RhCl(CO)(ads) → RhCl(ads) + CO(ads) on O-covered Rh(211), initial O coverage 15.0 atoms nm⁻², slab area 1.07 × 10⁻¹⁴ cm² per cell | r2SCAN+rVV10//rev-vdW-DF2 (remark: this method puts whole depositions too far uphill; the surface itself rearranges; the layer rearranges into a higher form than its reference, and a lower one may exist; an adsorbed state may be short-lived; the search may have missed a lower arrangement of the layer; the slab's lower magnetic state isn't used) | reaction energy (each species adsorbed separately): 0.23 eV
loss of one H atom from adsorbed CH2C to the Ir(111) surface, leaving CHC* and H*, at a nitrogen precoverage of 3.9 atoms per nm², slab area 1.03 × 10⁻¹⁴ cm² per cell | rev-vdW-DF2 (remark: not checked against measurements) | reaction energy (each species adsorbed separately): 0.85 eV